First-principles data

Within MACE-MPA-0 (machine-learned potential), Cu1 Ta2 W5 (Pm, no. 6) is found to have an arithmetic mean of the Voigt and Reuss shear moduli of 85.53 GPa, a Young's modulus (Voigt–Reuss–Hill average) of 232.1 GPa, a Voigt-Reuss-Hill Poisson ratio ν_VRH of 0.357, a polycrystalline P-wave velocity of 4.700 km/s, a transverse wave speed cT in a polycrystalline solid of 2.218 km/s and a θD from elastic constants of 294.6 K.
Sc3RhCo2 (P4/mmm) was studied in DFT (PBEsol), where its computed bandgap energy equals 0.00 eV.
Pt2 Sn5 (R-3m, no. 166) was studied in DFT-LDA, where its enthalpy of formation equals -0.39 eV per atom.
ZrNi4In (F-43m) was studied in PBEsol+DMFT, where its largest long-lived d-shell local moment in the paramagnetic state equals 0.090 μB, its instantaneous d-shell moment (maximum over sites) equals 1.020 μB and its m*/m_band equals 1.412.